DFT results

bare Cu(111) substrate, ordered monolayer of the alcohol C18H38O (R-OH → RO* + ½ H2, R = octadecyl), areal density 5.21 nm⁻², 2-molecule supercell / optB88-vdW on rev-vdW-DF2 geometries (remark: this kind of calculation missed its lab check; such changes were mostly too negative; noisy by about 0.05 eV) / change in work function after coating (Δφ) -1.46 eV
bare anatase TiO2(101), ordered monolayer of the carboxylic acid C19H38O2 (R-COOH → RCOO* + H*, R = octadecyl, H* on a surface anion), 3.45 molecules per nm², 2 per cell / BEEF-vdW on rev-vdW-DF2 geometries (remark: this kind of calculation missed its lab check; such changes were mostly too negative) / ΔWF upon coating (vacuum-level offset, band bending not included) -1.05 eV
bare α-Al2O3(0001), ordered monolayer of the carboxylic acid C13H23F3O2 (R-COOH → RCOO* + H*, R = 12,12,12-trifluorododecyl, H* on a surface anion), 3.83 molecules per nm², 3 per cell / r2SCAN+rVV10 on rev-vdW-DF2 geometries (remark: this kind of calculation missed its lab check; such changes were mostly too negative; includes a rearrangement of the surface; a surface atom has sunk, which raises the work function, and another form may be as low) / ΔWF upon coating (vacuum-level offset, band bending not included) 1.75 eV
bare W(110) substrate, ordered monolayer of the phosphonic acid C6H7O3P (R-PO(OH)2 → RPO3* + H2, R = phenyl), areal density 4.04 nm⁻², 2-molecule supercell / optB88-vdW on rev-vdW-DF2 geometries (remark: this kind of calculation missed its lab check; such changes were mostly too negative; noisy by about 0.05 eV) / change in work function after coating (Δφ) -1.76 eV
bare Rh(111) substrate, ordered monolayer of the thiol C4H10S (R-SH → RS* + ½ H2, R = butyl), areal density 5.36 nm⁻², 1-molecule supercell / r2SCAN+rVV10 on rev-vdW-DF2 geometries (remark: this kind of calculation missed its lab check; such changes were mostly too negative) / change in work function after coating (Δφ) -1.92 eV
bare Ru(0001), ordered monolayer of the thiol C2H6S (R-SH → RS* + ½ H2, R = ethyl), 5.29 molecules per nm², 1 per cell / r2SCAN+rVV10 on rev-vdW-DF2 geometries (remark: this kind of calculation missed its lab check; such changes were mostly too negative) / change in work function after coating (Δφ) -2.47 eV
bare Au(111) substrate, ordered monolayer of the carboxylic acid C5H10O2 (R-COOH → RCOO* + ½ H2, R = butyl), areal density 5.49 nm⁻², 2-molecule supercell / BEEF-vdW on rev-vdW-DF2 geometries (remark: this kind of calculation missed its lab check; such changes were mostly too negative; without the herringbone reconstruction) / change in work function after coating (Δφ) -0.76 eV
β-Si3N4(0001) substrate with 6.0 OH sites/nm² and 6.0 NH sites/nm², ordered monolayer of the silanetriol C4H12O3Si (O-H* + R-Si(OH)3 → O-Si(OH)2R* + H2O, R = butyl), areal density 4 nm⁻², 2-molecule supercell / BEEF-vdW on rev-vdW-DF2 geometries (remark: this kind of calculation missed its lab check; such changes were mostly too negative; the silanes aren't cross-linked) / ΔWF upon coating (vacuum-level offset, band bending not included) -1.62 eV